Simulation summary

OFR2 gives ZnAlSbTe (R3m) a calculated electronic band gap of 1.38 eV.